First-principles data

We ran HSE on Hf3SnC4 in P-43m (remark: doubtful: it includes the strain energy of another functional's geometry) and found that its mixing enthalpy with respect to F-43m HfC and F-43m SnC is 52.57 meV/atom.